{"formula": "OH-terminated amorphous SiO₂ (4.1 OH nm⁻²)", "case": "reaction O-H* + HfCp2Me2 → O-Hf(C5H5)2Me* + CH4 (HfCp2Me2 = bis(cyclopentadienyl)dimethylhafnium) at a full inhibitor layer of (dimethylamino)trimethylsilane (bound by SiMe3(NMe2) + H* → SiC3H9* + C2H7N; 2.8 per nm²), less one molecule per cell,, at a gas pressure of 10 Pa, in a 1.45 nm² simulation cell", "xc": "transition-state theory on rev-vdW-DF2//r2SCAN+rVV10", "remark": "not checked against measurements; one patch of a glass that a learned potential made; the slab has a lower form; with estimated vibrations", "Arrhenius activation energy of the reaction from the adsorbed state (250 °C) [eV]": 1.03, "log10 of the rate constant of the reaction from the adsorbed state in s⁻¹ (250 °C)": 1.6, "log10 of the reverse rate constant in s⁻¹ (250 °C)": -7.9, "log10 of the reaction probability per collision (250 °C)": -10.5}